IGZO, O primary knock-on atom (PKA), layered, Ga/Zn-ordered structure, axes b < a < c, bonded to 2 Ga and 2 Zn, 182-atom cell at 0 K, kicked along [0.73 1 0.09], 38° from pointing at a bonded neighbour, on a line that passes 0.5 Å from the O atom 3.2 Å ahead by r2SCAN molecular dynamics (remark: this method missed its lab check in oxides; may be off, as a trajectory didn't conserve energy well; may depend on the k-points and the cell's size; from the kinematics of one head-on collision with a free atom) => minimum incident H ion energy to transfer the threshold displacement energy (any surviving defect) 67.3 eV, minimum incident He ion energy to transfer the threshold displacement energy (any surviving defect) 23.4 eV, minimum incident B ion energy to transfer the threshold displacement energy (any surviving defect) 15.6 eV, minimum incident F ion energy to transfer the threshold displacement energy (any surviving defect) 15.1 eV, minimum incident Ar ion energy to transfer the threshold displacement energy (any surviving defect) 18.4 eV, minimum incident As ion energy to transfer the threshold displacement energy (any surviving defect) 25.9 eV
aluminium oxide, Al primary knock-on atom (PKA), corundum structure, bonded to 6 O, 190-atom cell at 0 K, kicked along [0.22 -0.47 0.25 1], 41° from pointing at a bonded neighbour, on a line that passes 0.7 Å from the Al atom 2.6 Å ahead by r2SCAN molecular dynamics (remark: this method missed its lab check in oxides; not every stronger kick left damage; from the kinematics of one head-on collision with a free atom) => minimum incident H ion energy to transfer the threshold displacement energy (any surviving defect) 269 eV, minimum incident He ion energy to transfer the threshold displacement energy (any surviving defect) 83.1 eV, minimum incident B ion energy to transfer the threshold displacement energy (any surviving defect) 45.8 eV, minimum incident F ion energy to transfer the threshold displacement energy (any surviving defect) 38.6 eV, minimum incident Ar ion energy to transfer the threshold displacement energy (any surviving defect) 38.9 eV, minimum incident As ion energy to transfer the threshold displacement energy (any surviving defect) 48.0 eV
InP (space group F-43m), recoiling P atom, bonded to 4 In, 144-atom cell at 0 K, kicked along [0.75 0.4 1], 54° from pointing at a bonded neighbour, on a line that passes 1.4 Å from the P atom 3.9 Å ahead by r2SCAN molecular dynamics (remark: not checked against measurements; may be off, as a trajectory didn't conserve energy well; from the kinematics of one head-on collision with a free atom) => minimum incident H ion energy to transfer the threshold displacement energy (any surviving defect) 85.2 eV, minimum incident He ion energy to transfer the threshold displacement energy (any surviving defect) 25.7 eV, minimum incident B ion energy to transfer the threshold displacement energy (any surviving defect) 13.6 eV, minimum incident F ion energy to transfer the threshold displacement energy (any surviving defect) 11.0 eV, minimum incident Ar ion energy to transfer the threshold displacement energy (any surviving defect) 10.6 eV, minimum incident As ion energy to transfer the threshold displacement energy (any surviving defect) 12.6 eV
Sb2Te3, recoiling Te atom, tetradymite structure, bonded to 3 Sb, 140-atom cell at 0 K, at r2SCAN+rVV10's lattice, kicked along [0.09 0.91 -1 0.08], 16° from pointing at a bonded neighbour, on a line that passes 0.8 Å from the Sb atom 2.9 Å ahead by r2SCAN molecular dynamics (remark: not checked against measurements; from the kinematics of one head-on collision with a free atom) => minimum incident H ion energy to transfer the threshold displacement energy (any surviving defect) 527 eV, minimum incident He ion energy to transfer the threshold displacement energy (any surviving defect) 139 eV, minimum incident B ion energy to transfer the threshold displacement energy (any surviving defect) 56.9 eV, minimum incident F ion energy to transfer the threshold displacement energy (any surviving defect) 36.3 eV, minimum incident Ar ion energy to transfer the threshold displacement energy (any surviving defect) 22.6 eV, minimum incident As ion energy to transfer the threshold displacement energy (any surviving defect) 17.6 eV